* InAlP2 (space group P-4m2), Sn on In's site: DD-RSH-CAM (remark: this charge state isn't settled) nearest-neighbour Sn–P distance, charge state -1 2.55 Å, Δr(Sn) from the lattice site, q = -1 0.93 Å
* single adatom of Mn at a step of type A (square microfacet) on Au(111): transition-state theory on r²SCAN+rVV10 (remark: this method missed its lab check on barriers) per-path rate constant for hopping along the foot of the step at 25 °C 13000 s⁻¹, per-path rate constant for hopping along the foot of the step at 100 °C 680000 s⁻¹, per-path rate constant for hopping along the foot of the step at 250 °C 6e+07 s⁻¹, per-path rate constant for hopping along the foot of the step at 400 °C 7.3e+08 s⁻¹
* monoclinic Ga2O3, H(i)-Ti(Ga), gallium site having 6 oxygen neighbours, mean distance 2.00 Å, excess of spin-up over spin-down worth 0 μB at charge +2 and 1 μB at charge +1, charge +1 relaxed to a metastable form: r²SCAN (remark: the pair isn't bound at some charges; the host also self-traps holes; from an extrapolated curve; such barriers missed their lab check, and real ones can be far lower) ΔEb for h⁺ capture (Marcus), initial charge state +1 0.90 eV
* individual Pd atom on the (110) surface of Nb: r²SCAN+rVV10 closest Nb separation at the diffusion saddle point (lowest-barrier hop) 2.53 Å, Δz from the clean surface's topmost atom, at the saddle point of the hop with the lowest activation energy 1.97 Å, q_Bader at the saddle point of the easiest hop -0.76 e, magnitude of the adatom's Hirshfeld spin moment at the transition state of the lowest-barrier hop 0.00 μ_B
* an O vacancy near the interface of orthorhombic HfO2(100) on amorphous Al2O3, 4.2 Å into the amorphous Al2O3 from interface 1, at a site bonded to 3 Al: HSE06 (remark: one site in one model; a metastable level; not converged with the cell's size; a lower structure may be missing; this method missed its lab check) CTL (+2/+1) relative to the o-HfO2 VBM 3.93 eV, (+2/+1) charge transition level relative to the o-HfO2 CBM, measured downward 2.10 eV, thermodynamic charge-state transition energy (+2/+1) measured from the valence band top of amorphous Al2O3 3.48 eV, trap depth below the conduction band of amorphous Al2O3, +2/+1 transition 1.96 eV
* Al(CH3CH(CH2)CH3)Cp adsorbed on Al/Ru-terminated RuAl(110): optB88-vdW//rev-vdW-DF2 (remark: the same calculation in rev-vdW-DF2 missed its lab check; an adsorbate's ring lies on the surface, and has nearly left its metal; some starts fell apart, so it may be short-lived) formation energy, ΔE_form, using solid Al, CH4 gas and H2 gas as references 5.45 eV
* otherwise clean GaP(110), reaction C2H5* → H* + C2H4(g) (β-hydride elimination; the group's β H atom goes to a surface P atom that is bonded to its site) at two bonded surface atoms (Ga-C2H5 and bare P), 1.25 nm² cell: transition-state theory on r²SCAN+rVV10 (remark: not checked against measurements) common logarithm of the reaction rate constant over the barrier (s⁻¹) at T = 400 °C 5.2, common logarithm of the reaction rate constant over the barrier (s⁻¹) at T = 550 °C 6.6, common logarithm of the reaction rate constant over the barrier (s⁻¹) at T = 700 °C 7.5
* an extra Ta atom in amorphous SiO2, charge +1, mean over cells: PBEsol on r²SCAN geometries (remark: the same calculation in r2SCAN missed its lab check; a learned potential made the glass; a lower path may be missing; an electronic state is unsure) energy barrier to migrate 10 Å from the most stable site 3.62 eV
* clean ZnS(110) in the B3 (zinc-blende) structure, etch step *SH + *SH → *S + H2S(g) (H2S forming from SH and a neighbouring SH; once the site has reacted with 2 HCl), 1.22 nm² surface cell: rev-vdW-DF2//r²SCAN+rVV10 (remark: not checked against measurements; other bonds change too; the initial surface may have a lower form) reaction energy to the adsorbed products, before desorption 0.53 eV
* diamond cubic Si (space group Fd-3m), S(Si)-Ge(Si), charge +1, spin 1/2, about C3v symmetry, nucleus: Si with 4 Si at 2.35 to 2.36 Å, 3.65 Å from the atom with the most spin, mean of 3 alike: r²SCAN on HSE06 geometries (remark: the isotropic part lacks core polarization) ²⁹Si isotropic hyperfine coupling constant -24.1 MHz, anisotropic part b of the silicon-29 hyperfine interaction (where A∥ = a + 2b) -1.70 MHz
* substitutional carbon on the silicon site in the vicinity of the polar-face 4H-SiC/SiO2 interface, 4H-SiC(000-1) C-face/SiO2, interface no. 2, 3.8 Å on the semiconductor side: HSE06 (remark: one site in one model; one charge is only metastable; its depth differs with its charge; this method missed its lab check) Et − Ev (+1/0), 4H-SiC -0.30 eV
* aqueous conversion of [Mn(C2H5O7P2)(H2O)4]⁻ (octahedral, sextet, ligand bound by 2 phosphoryl O, protonated at alcohol O and phosphoryl O) to [Mn(C2H5O7P2)(H2O)3]⁻ (octahedral, sextet, ligand bound by 3 phosphoryl O, protonated at alcohol O and phosphoryl O), balanced by liquid water; ligand, in any protonation state: 1-hydroxyethane-1,1-diphosphonate: r²SCAN-D4/SMD//B3LYP-D4 with no outer waters (remark: not checked against measurements) Gibbs energy change under standard-state conditions at 25 °C 4.8 kJ mol⁻¹
* HfO2(001) (monoclinic, fluorinated, bridging F: 7.6 nm⁻²), intact adsorbed SiMe3Cl, adsorbed at an areal density of 0.95/nm²: r²SCAN on r²SCAN+rVV10 geometries (remark: one of several forms of this termination; the surface is metastable, as it has a lower form; at best metastable, as a reacted form is lower) ΔE_vac relative to the adsorbate-free surface -1.07 eV
* polar Pca2₁ orthorhombic ZrO2, (101) film, biaxial strain ε = 0%, lowest-lying unconstrained +P to −P path found, 32 f.u.: PBEsol (remark: not checked against measurements; its saddle is one of uniform reversal) polarisation switching barrier 42.7 meV per formula unit
* a-InZnO (In:Zn = 1:2), Zn atom (bonded to 4 O at 1.97 to 2.07 Å), pristine structure from quench run 4: r²SCAN with semicore states (remark: such values missed their lab check; a learned potential made the glass) ⁶⁷Zn NQCC (C_Q) 26.6 MHz
* an O vacancy with 2 N in place of 2 O beside it near the interface of amorphous HfO2 on monolayer WS2, 1.1 Å into the amorphous HfO2 from interface 1: HISS (remark: one site in one model; involves a charge at which two N have bonded as N2 or its anion; the defect moves or rebonds away from this site; includes a wider rearrangement of the stack; the same calculation in HSE06 missed its lab check) CTL (+6/+5) referenced to the VBM of single-layer WS2 1.11 eV, CTL (+5/0) referenced to the VBM of single-layer WS2 1.52 eV
* the reaction Ru(hfac)2(CO)2* → Ru(hfac)2(CO)* + CO* on Ru(0001) precovered with 0.6 hfac per nm², 1.59 nm² cell, hfac: hexafluoroacetylacetonate: r²SCAN+rVV10//rev-vdW-DF2 (remark: the same calculation in rev-vdW-DF2 missed its lab check on clean surfaces' barriers) ΔETS relative to the clean surface (gas-phase reference for both) -0.04 eV
* amorphous SiO2 surface with 4.1 OH groups per nm², band of the Si-O stretch of O bonded to Hf and Si (the lower in wavenumber of 2 such; 3 modes per cell) at the reacting site after the step O-H* + (O)2Hf(NEtMe)2* → (O)3Hf(NEtMe)* + HNEtMe (earlier: Hf(NEtMe)4 binds at O-H and loses NEtMe as HNEtMe, then the grafted group loses NEtMe as HNEtMe to another O-H), cell area 1.5 nm²: PBEsol (remark: not checked against measurements; one small patch, and a learned potential made the glass; the product may have lower forms; rough, from few k-points) IIR per cell (in-plane, x + y) 2300 km/mol
* Ru2Al3 (space group I4/mmm), free-standing 0.77 nm diameter [110] nanowire, 15 atoms/cell, cell formula Al9Ru6: r²SCAN (remark: not checked against measurements) energy per atom relative to the bulk crystal at 0 K 1.003 eV per atom, effective surface energy γ_eff at 0 K (excess energy per nominal area) 2.29 J/m^2
* GeS2 in non-crystalline form, reaction Ge-S + H2 → Ge-H + H-S of one molecule with one Ge-S bond, for one representative 2.26 Å Ge–S bond, attacked Ge coordinated by 4 S, leaving S by 2 Ge, Ge–S–Ge angle 83°: r²SCAN+rVV10 (remark: a learned potential made the glass) zero-point vibrational energy correction for the pre-reactive complex with respect to the separated molecule and glass 0.04 eV, ZPE(TS) − ZPE(free gas) − ZPE(empty glass) 0.09 eV, ZPE correction to the reaction energy (from the gas-phase molecule and pristine glass) 0.16 eV
* breaking of the Si-N bond in a cluster model of SiCN, Si(OH)3-N(CH3)SiH3, on reaction with OH⁻ in the aqueous phase, extra explicit waters: 3, etchant: 1 M, mechanism: associative: ωB97M-V/C-PCM//B3LYP-D4 (remark: this method missed its lab check) relative Gibbs energy of the post-reaction complex (25 °C, separated reactants as zero) -44.9 kJ mol⁻¹
* wurtzite AlN (space group P63mc), Ti on Al's site next to Zr on Al's site, charge +1, spin 1/2, about Cs symmetry, nucleus: Al with 4 N at 1.87 to 1.90 Å, 3.16 Å from the atom with the most spin, mean of 2 alike: PBEsol on HSE06 geometries ²⁷Al quadrupolar coupling constant 2.00 MHz, Voronoi spin population of the atom 0.004 electrons
* a-InZnO (In:Zn = 5:1), O atom (neighbours Zn at 2.05 Å (which has 5 O), In at 2.14 Å (5 O), In at 2.17 Å (6 O), In at 2.17 Å (5 O); 3.39 Å from the defect) at an O vacancy (charge +2; the missing O was bonded to 3 In and 1 Zn; nearest metals Zn at 1.3 Å, In at 2.3 Å, In at 2.4 Å, In at 2.9 Å and Zn at 3.2 Å), 1 eV broadening applied, energy calibrant: measured ZnO peak: LAK with a full core hole on r²SCAN geometries (remark: not checked against measurements; a learned potential made the glass; includes a lasting rearrangement of the glass) O K-edge XANES peak height (absolute cross section, peak 1 of 3) 0.76 Mb, O K-edge absorption cross section at the 2nd of 3 peaks 0.99 Mb, σ_abs at the 3rd of 3 O K-edge peaks 0.58 Mb
* Al-terminated NiAl(100) with one Ni atom 1.4 Å below the surface replaced by Rh: RPBE on rescaled rev-vdW-DF2 geometries (remark: the same calculation in rev-vdW-DF2 missed its lab check on pure metals) energy change on moving the impurity to this site from an equivalent site 4.3 Å below the surface -0.08 eV